First-principles data

the dissociation of cyclo[C(CH2CH3)(SiH3)CHCHCHCH]* into cyclo[C(CH2CH3)(SiH2)CHCHCHCH]* and H* on the Si-terminated IrSi(011) surface (axes b < a < c) was studied in harmonic transition-state theory on r2SCAN+rVV10//rev-vdW-DF2 (remark: the same calculation in rev-vdW-DF2 missed its lab check on barriers; a much lower path may exist; it probably has a faster way to split; only an estimate, as no saddle converged), where its log10 of the forward rate constant in s⁻¹ (200 °C) equals -1.0, its log10 of the forward rate constant in s⁻¹ (300 °C) equals 1.5, its log10 of the forward rate constant in s⁻¹ (400 °C) equals 3.2, its log10 of the backward rate constant in s⁻¹ (300 °C, per site at unit coverages) equals -13.6 and its log10 of the reaction probability per collision from the gas (300 °C) equals -0.1.
isolated Cl adatom on an unsupported 1T-ZrS2 monolayer was studied in rev-vdW-DF2 (remark: such values missed their lab check), where its transition level above valence band (+1/-1) equals 0.38 eV, its transition level below conduction band (+1/-1) equals 0.76 eV and its transition level relative to the vacuum level (+1/-1) equals -6.21 eV.
the reaction AlH(N(CH3)2)2* → Al(N(CH3)2)2* + H* on Al-terminated θ-CuAl2(001) was studied in RPBE//rev-vdW-DF2 (remark: this method puts whole depositions too far uphill), where its reaction energy (each species adsorbed separately) equals 0.23 eV.
Within r2SCAN, a Zn atom (neighbours O at 1.89, 2.11, 2.15 and 2.15 Å; H at 1.85 Å; nearest metal Ga at 2.89 Å; 1.85 Å from the defect) at an O vacancy holding two H (charge +2; as one H on metal and a hydroxyl; the missing O was bonded to 2 In and 2 Zn; nearest metals Zn at 1.9 Å, In at 2.2 Å, In at 2.2 Å, Zn at 2.6 Å and Zn at 3.5 Å) in amorphous phase of In-Ga-Zn-O with 2:1:1 cation stoichiometry (remark: not checked against measurements; a learned potential made the glass; without the cell's charged background, about 0.2 eV higher per unit of positive charge; with the core hole its sign may differ) is found to have an initial-state Zn 1s binding-energy shift (relative to its element's mean in the defect-free film) of 0.64 eV and an initial-state Zn 1s binding-energy shift (relative to the same atom without the defect) of 0.75 eV.
Within LDA on r2SCAN+rVV10 geometries, Mg substituting for Zn at the 180° domain wall on (10-10) in wurtzite ZnO (the zigzag inversion boundary IDB*, charge 0, one defect per 101 Å² of wall) (remark: not checked against measurements) is found to have a binding energy to the wall (positive if they attract) of 0.013 eV and a size of its energy difference between the two domains of 0.000 eV.
LaIrAs [I41md] (r2SCAN structure) was studied in PBEsol, where its product ρλ of resistivity and mean free path (constant mean free path, along a) equals 19.7 ×10⁻¹⁶ Ω m², its product ρλ of resistivity and mean free path (constant mean free path, along c) equals 27.0 ×10⁻¹⁶ Ω m² and its product ρλ of resistivity and mean free path (constant mean free path, from the conductivity's mean over directions) equals 21.6 ×10⁻¹⁶ Ω m².
The reaction Si2H6(g) → Si2H5* + H* (dissociative adsorption) at two neighbouring top atoms (bare Si and bare Si) on otherwise H-covered Si(111) (1.15 nm² cell) was studied in HSE06-D3(BJ)//r2SCAN+rVV10 (remark: r2SCAN+rVV10 missed its lab check on barriers; the saddle may be that of another motion), where its activation barrier (from the adsorbed state) equals 0.07 eV, its transition-state energy (relative to the separated reactants) equals -0.38 eV, its reverse barrier equals 2.44 eV and its overall barrier (largest rise from any state to a later one) equals 0.07 eV.
Within r2SCAN+rVV10, Ca on W's site in 2H-WSe2 [P63/mmc] is found to have a Bader charge of the Ca atom (defect charge 0) of 1.30 e, a Bader charge of the Ca atom (defect charge -1) of 1.29 e and a Bader charge of the Ca atom (defect charge -2) of 1.28 e.
Within rev-vdW-DF2, CH3CH* → CH3C* + H* on W(110) is found to have a C-H distance in the transition state (breaking bond) of 1.41 Å, a magnitude of the transition state's imaginary frequency (rigid slab) of 577 cm-1 and a net Bader charge on the adsorbate in the transition state of -0.91 e.
Within PBEsol on HSE06 geometries, the (F_i + H_i) complex in monoclinic HfO2 [P21/c] (charge +1, spin 1/2, about C1 symmetry, nucleus: Hf with 7 O at 2.05 to 2.24 Å, 3.06 Å from the atom with the most spin) is found to have a net spin on the atom (in its Voronoi cell) of -0.005 electrons.
the reactant complex of the gas-phase reaction Hf(CH3O)3Cp + cyclo[OSiH2OSiH2] → Hf(OSiH2OSiH2OCH3)(CH3O)2Cp (singlet; second reactant: a molecular model of a siloxane ring of two Si; surface modeled: silica) was studied in ωB97M-V//ωB97X-D3(BJ) (remark: not checked against measurements), where its enthalpy at 298 K relative to the separated reactants equals -57.7 kJ/mol.
The reaction N-H* + MoO2Cl2 → N-MoO2Cl* + HCl at a full inhibitor layer of CF3COOH (bound by CF3COOH + NH2* → C2O2F3* + NH3; 3.4 per nm²) on a-Si3N4 surface bearing 4.3 NH2 groups and 4.3 NH groups per nm² (1.16 nm² cell, gas at 10 Pa) was studied in transition-state theory on r2SCAN+rVV10 (remark: not checked against measurements; its edge-sharing tetrahedra may be unusually reactive; one patch of a glass that a learned potential made; the slab has a lower form; with estimated vibrations), where its log10 of the net rate per site in s⁻¹, ignoring competing reactions (250 °C) equals -5.7, its log10 of the net rate per site in s⁻¹, ignoring competing reactions (400 °C) equals -4.6 and its log10 of the net rate per site in s⁻¹, ignoring competing reactions (550 °C) equals -3.8.
An O atom (neighbours Ga at 1.87 Å (which has 4 O), In at 2.04 Å (4 O), In at 2.20 Å (4 O); 2.53 Å from the defect) at an O vacancy (charge 0; the missing O was bonded to 3 In; nearest metals In at 1.8 Å, In at 2.0 Å, In at 2.0 Å, Ga at 3.2 Å and In at 3.6 Å) in amorphous oxide of In and Ga in the atomic ratio 1:1 was studied in LAK ΔSCF on r2SCAN geometries (remark: not checked against measurements; a learned potential made the glass), where its core-level O 1s binding-energy shift (relative to its element's mean in the defect-free film) equals -0.31 eV.
Within HISS, P_O in bixbyite In2O3 [Ia-3] (net spin 1 μB at charge +4 and 0 μB at charge +3) (remark: it has rearranged away from the named sites; one charge is never the lowest (negative U); the host also self-traps holes; such values missed their lab check) is found to have a vertical emission energy if radiative (hole capture at charge +3) of 0.65 eV and a vertical photoionization energy (hole release from charge +4) of 2.92 eV.
A hydroxyl's O at interstitial H (charge +1) in amorphous phase of In-Ga-Zn-O with 3:1:1 cation stoichiometry was studied in LAK with a full core hole on r2SCAN geometries (remark: such values missed their lab check; a learned potential made the glass; some sites include a lasting rearrangement of the glass), where its shift of the centroid of the O K-edge absorption (relative to the same atom without the defect, mean over 16 sites) equals 0.98 eV, its shift of the centroid of the O K-edge absorption (relative to the same atom without the defect, lowest of 16 sites) equals 0.63 eV, its shift of the centroid of the O K-edge absorption (relative to the same atom without the defect, highest of 16 sites) equals 1.30 eV and its scatter (1σ) of the shift of the centroid of the O K-edge absorption (over 16 sites) equals 0.20 eV.
Within r2SCAN ΔSCF on r2SCAN+rVV10 geometries, a C atom (in C12H29N3Ta; bonded to N and 3 C) of reacted Ta(NtBu)(NEt2)3 (split into C12H29N3Ta (on Si and Ti) and C4H10N (on Si and Ti)) on clean C54-TiSi2(001) (coverage 0.64 per nm²) (remark: not checked against measurements; the thin slab distorts; the surface is metastable, as it has a lower form; other products may be lower) is found to have a core-level C 1s binding-energy shift (relative to C bonded to N and 3 C in gaseous Ta(NtBu)(NEt2)3, after adding the adsorbate-free surface's work function) of -0.78 eV, an initial-state part of the C 1s shift (relative to C bonded to N and 3 C in gaseous Ta(NtBu)(NEt2)3, after adding the adsorbate-free surface's work function) of 0.81 eV and a final-state (screening) part of the C 1s shift (relative to C bonded to N and 3 C in gaseous Ta(NtBu)(NEt2)3, after adding the adsorbate-free surface's work function) of -1.59 eV.